- ZrRuAuZn (I-4m2, no. 119): DFT-PBEsol volume 16.0 Å³/atom
- Y<sub>2</sub>Sc<sub>2</sub>AlN<sub>5</sub> (R3m, no. 160), -2% [1-100] uniaxial strain: CAM-B3LYP+SOC volume 11.9 Å³/atom
- Sc2IrCu (Fm-3m), +0.8% biaxial strain in the (110) plane: DFT (r2SCAN) volume 16.9 Å³/atom
- Pt5InP (P4/mmm): DFT-PBEsol volume 15.5 Å³/atom